DFT results

r2SCAN+rVV10 run on tetragonal Mn1 S4 Zn3 (I-42m, tetragonal) finished: largest longitudinal piezoelectric strain coefficient = 2.5 pC/N, largest longitudinal piezoelectric stress coefficient = 0.20 C/m², largest transverse coefficient e31,f of a clamped film = 0.18 C/m², hydrostatic piezoelectric coefficient = 0.0 pC/N, largest piezoelectric shear coefficient = 4.4 pC/N
r2SCAN run on monoclinic Ca11 Fe2 N10 (Cm, monoclinic) finished: largest longitudinal piezoelectric strain coefficient = 12.4 pC/N, largest longitudinal piezoelectric stress coefficient = 0.92 C/m², largest transverse coefficient e31,f of a clamped film = 0.92 C/m², hydrostatic piezoelectric coefficient = 13.8 pC/N, largest piezoelectric shear coefficient = 22.2 pC/N
r2SCAN+U run on monoclinic Mg1 Ni1 O7 P2 (C2, monoclinic) finished: largest longitudinal piezoelectric strain coefficient = 2.5 pC/N, largest longitudinal piezoelectric stress coefficient = 0.22 C/m², largest transverse coefficient e31,f of a clamped film = 0.53 C/m², hydrostatic piezoelectric coefficient = 0.4 pC/N, least principal strain coefficient in a field along the polar axis = -0.9 pC/N, largest piezoelectric shear coefficient = 6.8 pC/N
r2SCAN run on tetragonal Mn9 O16 Zn3 (P-4m2, tetragonal) finished: largest longitudinal piezoelectric strain coefficient = 0.5 pC/N, largest longitudinal piezoelectric stress coefficient = 0.06 C/m², largest transverse coefficient e31,f of a clamped film = 0.07 C/m², hydrostatic piezoelectric coefficient = 0.0 pC/N, largest piezoelectric shear coefficient = 1.1 pC/N
r2SCAN+U run on melilite Sr2CoGe2O7 finished: largest longitudinal piezoelectric strain coefficient = 1.46 pC/N, largest longitudinal piezoelectric stress coefficient = 0.08 C/m², largest transverse coefficient e31,f of a clamped film = 0.15 C/m², hydrostatic piezoelectric coefficient = 0.0 pC/N, largest piezoelectric shear coefficient = 4.2 pC/N
r2SCAN+rVV10 run on tetragonal Ca4 Mn1 Se5 (I-4, tetragonal) finished: largest longitudinal piezoelectric strain coefficient = 16.69 pC/N, largest longitudinal piezoelectric stress coefficient = 0.34 C/m², largest transverse coefficient e31,f of a clamped film = 0.39 C/m², hydrostatic piezoelectric coefficient = 0.0 pC/N, largest piezoelectric shear coefficient = 30.8 pC/N
r2SCAN run on rhombohedral O6 Pa1 V3 (R3, rhombohedral) finished: largest longitudinal piezoelectric strain coefficient = 4.3 pC/N, largest longitudinal piezoelectric stress coefficient = 0.69 C/m², largest transverse coefficient e31,f of a clamped film = 0.98 C/m², hydrostatic piezoelectric coefficient = 4.3 pC/N, least principal strain coefficient in a field along the polar axis = -2.9 pC/N, largest piezoelectric shear coefficient = 8.2 pC/N
r2SCAN+U run on rhombohedral Cr3 Mo1 O6 (R3, rhombohedral) finished: largest longitudinal piezoelectric strain coefficient = 1.3 pC/N, largest longitudinal piezoelectric stress coefficient = 0.35 C/m², largest transverse coefficient e31,f of a clamped film = 0.16 C/m², hydrostatic piezoelectric coefficient = 0.9 pC/N, least principal strain coefficient in a field along the polar axis = -0.2 pC/N, largest piezoelectric shear coefficient = 1.8 pC/N